First-principles data

According to r2SCAN+rVV10, TiGaCl6 (R3) has a magnetic moment of 0.12 μB per atom.
According to revTPSS, CsNiP3O9 (R3) has a magnetic moment of 0.14 μB per atom.